Computed values

Task: estimate the SevenNet-l3i5+D3(BJ) (machine-learned potential) result for YCd2AsO6 (space group R3).
Answer: bulk modulus 154 GPa

Task: estimate the PBEsol result for rhombohedral Cs₂AgBr (space group R3m).
Answer: bulk modulus 9 GPa

Task: estimate the PET-MAD-S 1.6 (machine-learned potential) result for Zr3ScIn2Al2 (space group I4mm).
Answer: bulk modulus 87 GPa

Q: What does PET-OMat-S (machine-learned potential) give for tetragonal AuCuIn₄ (space group I422)?
A: The bulk modulus is 61 GPa.

Task: estimate the MACE-MPA-0 (machine-learned potential) result for Sr3ZnAl3Si2 (space group P-62m).
Answer: bulk modulus 49 GPa

Task: estimate the PBEsol result for tetragonal TiIrRhGa (space group I4̄m2).
Answer: bulk modulus 238 GPa

Task: estimate the PBEsol result for orthorhombic BaAg₂VS₄ (space group I222).
Answer: bulk modulus 46 GPa

Q: What does PET-OMAD-S+D3(BJ) (machine-learned potential) give for triclinic ordered AgHgPSe₂.₅S₁.₅ (space group P1)?
A: The bulk modulus is 46 GPa.

Q: What does MACE-MPA-0 (machine-learned potential) give for monoclinic LuScNb₂O₈ (space group Cm)?
A: The bulk modulus is 132 GPa.

Task: estimate the rVV10 result for trigonal TiWSSe₃ (space group P3m1).
Answer: bulk modulus 44 GPa

Task: estimate the PBEsol result for trigonal SrYZn₂Ga₂ (space group P3̄m1).
Answer: bulk modulus 57 GPa

Q: What does MACE-MPA-0 (machine-learned potential) give for hexagonal Li₆InSn (space group P6̄m2)?
A: The bulk modulus is 24 GPa.

Task: estimate the PBEsol result for tetragonal ordered CdSn₀.₅Si₀.₅As₂ (space group I4̄2m).
Answer: bulk modulus 60 GPa

Task: estimate the PBEsol result for trigonal Ga₂B₄As₃Bi₃ (space group P3m1).
Answer: bulk modulus 81 GPa

Task: estimate the PET-OMat-S (machine-learned potential) result for orthorhombic CaMg₂PdPt (space group Cmcm).
Answer: bulk modulus 65 GPa

Q: What does PBEsol give for tetragonal VNb₃C₂N₂ (space group P4/mmm)?
A: The bulk modulus is 327 GPa.

Q: What does MACE-MPA-0+D3(BJ) (machine-learned potential) give for monoclinic HgPtCl₆ (space group C2/m)?
A: The bulk modulus is 18 GPa.

Task: estimate the HSE06 result for trigonal NiCuAl₂ (space group P3m1).
Answer: bulk modulus 113 GPa

Task: estimate the PBEsol result for cubic CaCu₂In (space group Fm3̄m).
Answer: bulk modulus 72 GPa

Q: What does PBEsol give for Cs2Ag2HfSe4 (space group C222)?
A: The bulk modulus is 24 GPa.

Task: estimate the PET-OMat-S (machine-learned potential) result for hexagonal Ta₄GaZnC₂ (space group P6̄m2).
Answer: bulk modulus 171 GPa

Task: estimate the PBEsol result for tetragonal MgMnCo₄Au₂N₂ (space group I4/mmm).
Answer: bulk modulus 199 GPa

Task: estimate the PET-OMAD-S (machine-learned potential) result for tetragonal Na₅AuO₂Te (space group P4/mmm).
Answer: bulk modulus 33 GPa

Task: estimate the PBEsol result for hexagonal MgAgZn (space group P6̄m2).
Answer: bulk modulus 75 GPa